formula & symmetry & case & method & calculated E$_{gap}$ [eV] \\
\hline
Mg5TeSe4 & I-4m2 & - & r2SCAN+rVV10 & 2.49 \\
Fe$_{2}$Sr$_{3}$O$_{5}$ & #71 & - & r2SCAN+U & 1.45 \\
Zn0.375Mg0.625GeO3 & R-3 & random alloy & HSE06 hybrid DFT & 5.20 \\
Sn$_{0.238}$Ge$_{0.762}$O$_{2}$ & #136 & random alloy & HSE06 hybrid DFT & 3.32 \\
YV$_{0.75}$P$_{0.25}$O$_{4}$ & #141 & random alloy & HSE06 hybrid DFT & 4.60 \\
Sc0.246Y0.754N & Fm-3m & random alloy & HSE06 hybrid DFT & 1.08 \\
Hf0.95Ti0.05O2 & P21/c & random alloy & HSE06 hybrid DFT & 4.59 \\
CrLa$_{2}$N$_{4}$ & #62 & - & r2SCAN meta-GGA & 1.74 \\